DFT results

Calculations on interstitial C near the interface of SiO2 with the ±c faces of 4H-SiC (3.3 Å into the amorphous SiO2 from interface 1, the Si face, (0001), of 4H-SiC against SiO2, bonded to 1 O + 1 Si at charge +2, bonded to 1 O + 2 Si at charge -2) with r2SCAN (remark: one site in one model; shallow levels aren't counted; includes a wider rearrangement of the stack) yield a stable charge state at the VBM of 4H-SiC of 1 e and a lowest-formation-energy charge state at the 4H-SiC conduction band minimum of -1 e.